Computed values

the (110) vacancy-ordered double perovskite cesium tin(IV) chloride surface (outermost layer 2 Cl, subsurface Cs<sub>2</sub>SnCl<sub>2</sub>) was studied in r2SCAN+rVV10, where its outward relaxation of surface Cl atoms relative to the slab center equals -0.04 angstrom.